Q: What does r²SCAN with HSE06 band edges give for interstitial Y in orthorhombic Y2TiO5 (space group Pnma) (remark: further charges may be stable)?
A: The ZPL energy for hole capture by the +2 charge state is 3.65 eV, the reorganisation energy λ for hole capture by a centre of charge +2 is 0.85 eV, the free-to-bound emission peak (radiative hole capture, initial q = +2) is 2.81 eV and the 300 K emission peak width (FWHM) for capture of a VBM hole by the +2 charge state is 0.63 eV.

Q: What does DD-RSH-CAM give for Ir on Zr's site in ZrO2 (space group P42/nmc)?
A: The ZPL energy for hole capture by the -1 charge state is 3.63 eV, the reorganisation energy λ for hole capture by a centre of charge -1 is 0.93 eV, the mean phonon energy E$_{ph}$ for capture of a hole by the -1 charge state is 78 meV, the classical hole capture barrier (q = -1) is 1.95 eV, the free-to-bound emission peak (radiative hole capture, initial q = -1) is 2.70 eV and the 300 K emission peak width (FWHM) for capture of a VBM hole by the -1 charge state is 0.67 eV.